an O vacancy with added 2 H near the interface of amorphous HfO2 on amorphous In2O3, 1.0 Å into the amorphous HfO2 from interface 1 by DFT-HSE06 (remark: one site in one model; shallow levels aren't counted; the passivant doesn't stay bonded at the defect) -> equilibrium charge state over the entire bandgap of amorphous In2O3 4 e